Computed values

Compound & Space group & Theory & Elastic constant (C11) [GPa] & Elastic constant (C12) [GPa] & Elastic constant (C13) [GPa] & Elastic constant (C33) [GPa] & Elastic constant (C44) [GPa] & Elastic constant (C66) [GPa] \\
\hline
Ca$_5$AgGa$_2$ & I4/mcm & DFT-r2SCAN & 46.1 & 18.6 & 29.3 & 31.5 & 15.6 & 25.1 \\
YFeRh4Ga2 & P4/mmm & DFT-r2SCAN & 264 & 128 & 146 & 230 & 73.0 & 92.2 \\